DFT results

rock-salt lead monotelluride [Fm-3m], gold-for-lead substitution, 1 in 16; MACE-MPA-0 (machine-learned potential); substitution energy E_sub: 1.5 eV
Mg4HfSnO8 [F-43m], antimony-for-tin substitution, 1 in 4; MS-PBEl (remark: doubtful: it includes the strain energy of another functional's geometry); substitution energy E_sub: 1.4 eV
Ti2InN [P63/mmc], silver-for-titanium substitution, 1 in 16; GGA-PBEsol; substitution energy E_sub: 3.2 eV
molybdenum mononitride [P63/mmc], iron-for-molybdenum substitution (site 2 of 2), 1 in 16; vdW-DF2 (remark: doubtful: it includes the strain energy of another functional's geometry); substitution energy E_sub: 0.8 eV
Ta3RuSe8 [Cm], iodine-for-selenium substitution (site 2 of 4), 1 in 16; rVV10 (remark: doubtful: it relaxed to a cell whose proportions differ from the given one's by over 8%); substitution energy E_sub: 0.0 eV
YSc2Pt9 [P4/mmm], tungsten-for-scandium substitution, 1 in 4; GGA-PBEsol; substitution energy E_sub: 2.7 eV
Ta2TiSi2C5 [P3m1], nitrogen-for-carbon substitution (next to 4 Si), 1 in 15; rev-vdW-DF2 (remark: doubtful: it includes the strain energy of another functional's geometry); substitution energy E_sub: -1.3 eV
W3S4Te2 [Cm], arsenic-for-tellurium substitution (site 1 of 2), 1 in 6; HSE06+D3(BJ) (remark: doubtful: it includes the strain energy of another functional's geometry); substitution energy E_sub: 0.7 eV